First-principles data

compound & symmetry & case & method & metastable E(4+/3+) - E_VBM [eV] & metastable E_CBM - E(4+/3+) [eV] & metastable E(3+/2+) - E_VBM [eV] & metastable E_CBM - E(3+/2+) [eV] & metastable E(+/0) - E_VBM [eV] & metastable E_CBM - E(+/0) [eV] \\
\hline
monoclinic HfO2 & P21/c & N on O's site next to Sn on Hf's site & HSE06 & 1.26 & 4.43 & 1.04 & 4.64 & 1.76 & 3.92 \\